Computed values

compound, space group, case, functional, remark, result
TlSe-type KInS2, "I4/mcm, No. 140", "(101)-oriented surface, 12.6 Å film", r²SCAN+SOC, -, E_vac − E_VBM 4.89 eV
YNbN2, P63/mmc, "(11-20) surface, 6.3 Å film", HSE06, doubtful: it includes the strain energy of another functional's geometry, specific surface energy 2.41 J m-2
HfZr2Zn3, P4/mmm, "(110) surface, 11.6 Å film", PET-OMat-S (machine-learned potential), -, specific surface energy 1.57 J m-2
ordered Mg0.25Cd0.75S0.25Se0.75, "Cm, No. 8", "(010)-oriented surface, 4.2 Å film", PBEsol, -, E_vac − E_VBM 6.08 eV
TaMnIrRh, "I-4m2, No. 119", "neutral antisite iridium on the tantalum sublattice, 32-atom cell", PBEsol+DMFT, -, max. long-lived d moment (PM state) 3.225 μ_B; largest equal-time local magnetic moment of any d shell 3.469 μ_B
AuInSn, "F-43m, No. 216", "(110)-oriented surface, 11.7 Å film", r²SCAN+SOC, -, E_vac − EF 4.40 eV
Mn4AuC2As, "P-6m2, No. 187", "(11-20)-oriented surface, 5.9 Å film", HSE06, -, theoretical bandgap energy 0.00 eV
RbAu2PSe4, "I222, No. 23", "(010)-oriented surface, 16.0 Å film", LDA, -, electron affinity (EA) 3.92 eV